r²SCAN+D3(BJ) predicts that Cu2SnGeS6 (R3) has a volume of 19.6 Å³/atom.